With r2SCAN+U+rVV10, we obtain for Pb2CuO2Cl2 (space group I4/mmm) a modulus of the Cu atomic spin moment with SO coupling of 0.61 Bohr magnetons.

Calculations on ScZr9Al2 (space group P4/mmm) with DFT (r2SCAN) yield an imaginary part of the interband dielectric function at 0.5 eV of 88, an imaginary part of the interband dielectric function at 0.75 eV of 71, an imaginary part of the interband dielectric function at 1 eV of 52, an imaginary part of the interband dielectric function at 1.25 eV of 43, an imaginary part of the interband dielectric function at 1.5 eV of 33 and an imaginary part of the interband dielectric function at 2 eV of 22.

With DFT (r2SCAN), we obtain for Y₂Mn₂C₃ (space group C2/m) an average volume per atom of 12.8 A^3/atom.

With r2SCAN+rVV10, we obtain for NbNiSe₃ (space group P2₁/m) a mean Bader charge on nickel atoms of 0.26 e, a mean Bader charge on niobium atoms of 1.62 e and a mean Bader charge on selenium atoms of -0.63 e.